DFT results

| formula | system | functional | remark | built-in voltage (top electron barrier minus bottom, at zero displacement field) [V] |
|---|---|---|---|---|
| shorted FeCAP made of (111)-oriented Pca21 Hf0.5Zr0.5O2 and Ru(0001) electrodes | 6 cation planes thick, ordered alloy, hcp Ru strained to fit the film, abrupt single-domain model, polarization counted from cubic fluorite, with Nb in place of the metal of the electrode's first plane at its top interface | r²SCAN+rVV10 | not checked against measurements; such voltages were far off in lab checks, mostly with the wrong sign | -0.72 |
| a shorted capacitor of tetragonal (P4mm) PbZr0.5Ti0.5O3 (001) between TiN(001) electrodes | 16 cation planes thick, ending in (Zr,Ti)O2 below and PbO above, ordered alloy, rock-salt TiN strained to fit the film, abrupt single-domain model | r²SCAN+rVV10 | not checked against measurements; the electrode is strained by up to 5.5%; sensitive to spin; carriers spilled into the film in r2SCAN+rVV10, so barriers and fields reflect a pinned band edge, not the interface; electrons in the film probably pin an interface's barrier; such voltages were far off in lab checks, mostly with the wrong sign | 0.19 |
| short-circuited TiN(111)/ZrO2(001)/TiN(111) capacitor with a polar Pca2_1 film and Ti-terminated electrodes | 8 cation planes thick, rock-salt TiN strained to fit the film, abrupt single-domain model, polarization counted from cubic fluorite, with 1/2 O removed and 1/2 F added for each outermost cation at its top interface | TASK on r²SCAN+rVV10 geometries | not checked against measurements; a band edge is near the Fermi level in r2SCAN+rVV10, so carriers may spill into the film; electrons in the film probably pin an interface's barrier; such voltages were far off in lab checks, mostly with the wrong sign | 0.30 |
| (0001)-oriented wurtzite Al0.67Sc0.33N between shorted (111)-oriented platinum electrodes | 8 cation planes thick, ordered alloy with zigzag chains of the rarer cation, fcc Pt strained to fit the film, abrupt single-domain model, with Ti in place of the metal of the electrode's first plane at its top interface | RPBE on r²SCAN+rVV10 geometries | not checked against measurements; an electrode reconstructed; such voltages were far off in lab checks, mostly with the wrong sign | -1.14 |
| shorted FeCAP made of (111)-oriented Pca21 ZrO2 and Ru(0001) electrodes | 6 cation planes thick, hcp Ru strained to fit the film, abrupt single-domain model, polarization counted from cubic fluorite, with 1/2 O removed and 1/2 F added for each outermost cation at its top interface | PBEsol on r²SCAN+rVV10 geometries | not checked against measurements; such voltages were far off in lab checks, mostly with the wrong sign | -0.13 |
| a shorted capacitor of polar (Pca21) ZrO2 (001) between Mo(110) electrodes | 8 cation planes thick, bcc Mo strained to fit the film, abrupt single-domain model, polarization counted from cubic fluorite, with 1/2 O added and 1/2 H added for each outermost cation at its top interface | r²SCAN+rVV10 | not checked against measurements; such voltages were far off in lab checks, mostly with the wrong sign | -0.11 |
| shorted FeCAP made of (001)-oriented Pca21 HfO2 and Mo(110) electrodes | 8 cation planes thick, bcc Mo strained to fit the film, abrupt single-domain model, polarization counted from cubic fluorite, with 1/2 O removed and 1/2 N added for each outermost cation at its top interface | RPBE on r²SCAN+rVV10 geometries | not checked against measurements; such voltages were far off in lab checks, mostly with the wrong sign | -0.26 |
| (0001)-oriented wurtzite Al0.67Sc0.33N between short-circuited titanium-terminated TiN(111) electrodes | 8 cation planes thick, ordered alloy with zigzag chains of the rarer cation, rock-salt TiN strained to fit the film, abrupt single-domain model, with Al in place of all the outermost cations at its top interface | RPBE on r²SCAN+rVV10 geometries | not checked against measurements; the electrode is strained by up to 5.6%; such voltages were far off in lab checks, mostly with the wrong sign | -0.01 |